DFT results

compound  space group  system  theory  result
V5W4  P-3m1  -  r²SCAN+SOC  average DOS within approximately ±0.2 eV of the Fermi level 0.944 states/eV per atom
Hf2Ru  P4/mmm  -  GAM  average DOS within approximately ±0.2 eV of the Fermi level 0.732 states/eV per atom
V6Mo  R-3  -  r²SCAN+rVV10  average DOS within approximately ±0.2 eV of the Fermi level 1.365 states/eV per atom
IrPtNiSi3  R3m  with the lattice vectors of CoPtNiSi3  r2SCAN  average DOS within approximately ±0.2 eV of the Fermi level 0.411 states/eV per atom
Au3In  I4/mmm  -  HSE06  average DOS within approximately ±0.2 eV of the Fermi level 0.277 states/eV per atom
Co4Ni  Immm  ε_biax = +2.4% in the (100) plane  HSE06  average DOS within approximately ±0.2 eV of the Fermi level 0.260 states/eV per atom; spin polarisation of the electronic states near the Fermi level -4.51 %; largest local magnetic moment (spin contribution) 2.213 μB; total energy per atom referenced to zero strain -1.506 meV/atom; average in-plane stress (σxx + σyy)/2 (tensile > 0) 6.454 GPa
Zr3NbAg2  P4/mmm  on the lattice of Zr3NbPd2  r²SCAN-L  average DOS within approximately ±0.2 eV of the Fermi level 1.148 states/eV per atom
Ir2B3  P63/mmc  -  LAK  average DOS within approximately ±0.2 eV of the Fermi level 0.199 states/eV per atom
MgTiGa2  P4/mmm  -  LDA  average DOS within approximately ±0.2 eV of the Fermi level 0.384 states/eV per atom; average electron speed at the Fermi level 5.200 10⁵ m/s
Ir3Au  R-3m  -  LDA  average DOS within approximately ±0.2 eV of the Fermi level 0.887 states/eV per atom; average electron speed at the Fermi level 5.402 10⁵ m/s
Y2OsAgC  P4/mmm  -  LDA  average DOS within approximately ±0.2 eV of the Fermi level 0.433 states/eV per atom
Zr3S5Te  P3m1  uniaxially strained by +3% along [11-20], zero transverse strain  MN12-SX  average DOS within approximately ±0.2 eV of the Fermi level 0.098 states/eV per atom
Hf2InN  R3m  -  HSE06  average DOS within approximately ±0.2 eV of the Fermi level 0.284 states/eV per atom; average electron speed at the Fermi level 6.085 10⁵ m/s
NiAl4Sn  P4/mmm  -  TM  average DOS within approximately ±0.2 eV of the Fermi level 0.327 states/eV per atom
Ni3AuSn2  P-3m1  -  AM05  average DOS within approximately ±0.2 eV of the Fermi level 0.403 states/eV per atom
CaPdZnGe  R3m  -  PBEsol  average DOS within approximately ±0.2 eV of the Fermi level 0.459 states/eV per atom; average electron speed at the Fermi level 5.722 10⁵ m/s; G_VRH 26.52 GPa; polycrystalline Young's modulus (Hill) 70.14 GPa; single-crystal elastic constant C11 136.5 GPa; single-crystal elastic constant C12 79.44 GPa